iron oxyfluoride (FeOF) (space group No. 88) by r2SCAN+U -> average QTAIM atomic volume of Fe 7.8 Å³, average QTAIM atomic volume of O 13.1 Å³, average QTAIM atomic volume of F 12.6 Å³
Cr2Ni5Rh5 (space group C2/m) by DFT (r2SCAN) -> average QTAIM atomic volume of Cr 9.9 Å³, average QTAIM atomic volume of Ni 10.9 Å³, average QTAIM atomic volume of Rh 14.9 Å³
La4FeGe (space group P-1) by DFT (r2SCAN) -> average QTAIM atomic volume of La 30.2 Å³, average QTAIM atomic volume of Fe 24.2 Å³, average QTAIM atomic volume of Ge 34.2 Å³
Pd4Pt3Cu (space group No. 12) by DFT (r2SCAN) -> average QTAIM atomic volume of Pd 14.3 Å³, average QTAIM atomic volume of Pt 16.5 Å³, average QTAIM atomic volume of Cu 10.9 Å³
Sr2PtP (space group No. 11) by r2SCAN+rVV10 -> average QTAIM atomic volume of Sr 20.5 Å³, average QTAIM atomic volume of Pt 33.6 Å³, average QTAIM atomic volume of P 29.4 Å³
Nb2NiTe2Se4 (space group C2/m) by r2SCAN+rVV10 -> average QTAIM atomic volume of Ni 14.2 Å³, average QTAIM atomic volume of Nb 13.7 Å³, average QTAIM atomic volume of Te 32.5 Å³, average QTAIM atomic volume of Se 27.5 Å³
KGa (space group No. 62) by DFT (r2SCAN) -> average QTAIM atomic volume of K 27.4 Å³, average QTAIM atomic volume of Ga 44.4 Å³
MgMnPt2 (space group No. 65) by DFT (r2SCAN) -> average QTAIM atomic volume of Mg 5.0 Å³, average QTAIM atomic volume of Mn 10.6 Å³, average QTAIM atomic volume of Pt 22.4 Å³